| compound | symmetry | case | method | remark | result |
|---|---|---|---|---|---|
| reaction Ir(Me-amd)(CO)2* → Ir(CO)2* + Me-amd* on Ir(111) precovered with 5.6 CO per nm² | - | 1.61 nm² cell, Me-amd: N,N'-dimethylacetamidinate | harmonic transition-state theory on r2SCAN+rVV10//rev-vdW-DF2 | the same calculation in rev-vdW-DF2 missed its lab check on clean surfaces' barriers; a lower path may have been missed; DFT didn't follow the whole path; may be too fast, as any rise to the separated fragments isn't counted | log10 of the forward rate constant in s⁻¹ (200 °C) 4.4; log10 of the forward rate constant in s⁻¹ (300 °C) 5.7; log10 of the forward rate constant in s⁻¹ (400 °C) 6.6; log10 of the reaction probability per collision from the gas (300 °C, if the layer doesn't block it) 0.0 |
| In-Ga-O in the amorphous phase (In:Ga at. ratio 1:5) | - | Ga atom (bonded to 6 O; 3.93 Å from the defect) at an O vacancy (charge +2; the missing O was bonded to 3 Ga; nearest metals Ga at 1.6 Å, Ga at 2.0 Å, Ga at 2.1 Å, In at 2.9 Å and Ga at 3.6 Å) | LAK on r2SCAN geometries | such values missed their lab check; a learned potential made the glass | quadrupole coupling C_Q of ⁷¹Ga -24.7 MHz |
| reaction Ru(chd)(CO)3* + O* → Ru(CO)3* + cyclo[CH(O)CH2CH2CHCHCH]* on Ru(10-11) | - | chd: 1,3-cyclohexadiene | optB88-vdW//rev-vdW-DF2 | the same calculation in rev-vdW-DF2 missed its lab check; only an estimate, as no saddle converged | activation barrier from the separately adsorbed reactants 2.03 eV |
| hafnon (HfSiO$_4$) | - | Al–H defect pair (Al$_{Si}$–H$_{i}$), charge -1, spin 1/2, about C1 symmetry, nucleus: O with 1 Si at 1.64 Å and 2 Hf at 2.10 to 2.32 Å, 1.92 Å from the atom with the most spin | HSE | this charge is never the stable one | principal ¹⁷O hyperfine value (smallest in size) -36.1 MHz; principal ¹⁷O hyperfine value (middle in size) -36.8 MHz; principal ¹⁷O hyperfine value (largest in size) -98.7 MHz; core-polarization part of the isotropic ¹⁷O hyperfine coupling 16.7 MHz |
| the gas-phase dissociation Ti(CH2Ph)Cl3⁻ → Ti(CH2Ph)Cl2 + Cl⁻ | - | - | ωB97M-V//ωB97X-D3(BJ) | not checked against measurements | dissociation energy at 0 K 2.73 eV |
| bare α-Al2O3(0001) | - | F atom (bonded to Si) of intact adsorbed SiF2, coverage 0.73 per nm² | r2SCAN ΔSCF on r2SCAN+rVV10 geometries | not checked against measurements; partly dissociated, with a bond stretched by over 18%; at best metastable, as a reacted form is lower | core-level F 1s binding-energy shift (relative to F bonded to Si in gaseous SiF2) -2.35 eV; initial-state part of the F 1s shift (relative to F bonded to Si in gaseous SiF2) -1.00 eV; final-state (screening) part of the F 1s shift (relative to F bonded to Si in gaseous SiF2) -1.35 eV |
| unsupported ultrathin film of rutile-phase GeO$_2$ (P42/mnm) consisting of 6 cation planes parallel to (101) | - | (2×1) surface cell of 46 Å², 5 HF adsorbed per side | r2SCAN+rVV10 | not checked against measurements; some molecules are loosely bound and turn easily; sensitive to the arrangement of H; the k-mesh can miss a band edge | electron affinity (from the bulk band edge, face with the higher vacuum level) 5.66 eV; electron affinity (from the bulk band edge, face with the lower vacuum level) 5.14 eV |
| Ga$_2$O$_3$ in the amorphous phase | - | O atom (bonded to 4 Ga; 2.78 Å from the defect) at an O vacancy holding one H (charge -1; as H on metal; the missing O was bonded to 3 Ga; nearest metals Ga at 1.4 Å, Ga at 1.5 Å, Ga at 2.6 Å, Ga at 2.8 Å and Ga at 3.4 Å) | r²SCAN | not checked against measurements; a learned potential made the glass; the structure isn't a minimum in HSE06; metals trap two of the electrons; without the cell's charged background, about 0.2 eV higher per unit of positive charge; with the core hole its sign may differ | initial-state O 1s binding-energy shift (relative to its element's mean in the defect-free film) 0.61 eV; initial-state O 1s binding-energy shift (relative to the same atom without the defect) -0.19 eV |
| ordered Mg$_{0.5}$Zn$_{0.5}$Se | P-4m2, tetragonal | Ga on the Zn site (Ga$_{Zn}$), chemically ordered alloy | r2SCAN+rVV10 | - | Bader charge of the Ga atom (defect charge +1) 1.14 e |
| monoclinic HfO2 | P21/c | vacancy of O next to interstitial H, on the O site with 3 Hf neighbours at a mean 2.08 Å, net spin 1 μB at charge 0 and 0 μB at charge -1, in a metastable form at charge -1 | r²SCAN | one charge is never the lowest (negative U); one vibration describes it poorly; such values missed their lab check | Huang Rhys factor (charge 0, from the geometry of charge -1) 36; effective phonon energy (charge 0, along the 0/-1 configuration coordinate) 42 meV; effective phonon energy (charge -1, along the 0/-1 configuration coordinate) 37 meV |
| Zn on Hf's site near the interface of amorphous HfO2 on amorphous InGaZnO4 | - | 5.5 Å into the amorphous HfO2 from interface 2, at a site bonded to 7 O | HSE | one site in one model; involves a charge at which the stack's own anions bond to each other; this method missed its lab check | transition level above valence band of amorphous InGaZnO4 (0/-2) 1.79 eV; transition level below conduction band of amorphous InGaZnO4 (0/-2) 0.83 eV; transition level above valence band of amorphous HfO2 (0/-2) 1.41 eV; transition level below conduction band of amorphous HfO2 (0/-2) 4.15 eV |
| reaction AlCl3* → AlCl2* + Cl* on Al-terminated γ-TiAl(110) precovered with 19.0 Ti per nm² | - | slab cell with a surface area of 1.37 nm² | RPBE//rev-vdW-DF2 | no saddle, as the path falls straight to the products; a reactant or product has no intact minimum; further bonds break past the saddle | energy of the proposed path's top relative to the gas-phase reactant -3.78 eV |
| individual B atom on an uncovered GaN(10-10) substrate | - | - | r2SCAN+rVV10 | this method missed its lab check on barriers; the search for paths was incomplete; the adatom is metastable, as it's lower once it enters or rearranges the surface; it may sink or react before it hops | hopping diffusion barrier in the easiest direction 1.405 eV; hopping diffusion barrier in the second easiest direction 3.520 eV |
| TaN | P-6m2, hexagonal | V_Ta–Cl complex, Cl with 6 N and 7 Ta neighbors, incl. vacancy formation, μ_Cl from HCl with H$_2$ released, μ_Ta from pure Ta | r²SCAN | not checked against measurements | solution energy (without zero-point energy) 8.07 eV; solution energy (with zero-point energy) 8.07 eV |
| RhAl | Pm-3m, cubic | Co on the Al site (Co$_{Al}$), chemical potentials bounded by the elemental phases or spontaneous vacancy formation, competing compounds not considered | optB86b-vdW on r2SCAN geometries | not checked against measurements | solution energy (Rh-rich, Co from bulk Co) 0.19 eV; solution energy (Al-rich, Co from bulk Co) 1.92 eV |
| adsorbate-free Al(111) surface | - | ordered monolayer of the carboxylic acid C13H10O2 (R-COOH → RCOO* + ½ H2, R = biphenyl-4-yl) | optB88-vdW on rev-vdW-DF2 geometries | not checked against measurements; a thicker slab binds a little more weakly; a small difference, which magnifies errors | reaction energy per added molecule (on going from 3.63 to 4.15 per nm², negative if favourable) -3.1 eV; reaction energy per added molecule (on going from 4.15 to 4.84 per nm², negative if favourable) -3.3 eV |